| Formula | Case | Method | Remark | TS energy vs. gas-phase reactant [eV] |
|---|---|---|---|---|
| the reaction CH3CH2OH* → CH3CHOH* + H* on Mo(110) precovered with 1.8 CH2CHCHCH2 per nm² | 1.12 nm² cell | r2SCAN+rVV10//rev-vdW-DF2 | the same calculation in rev-vdW-DF2 missed its lab check on clean surfaces' barriers; any barrier to entering the layer is left out | -0.27 |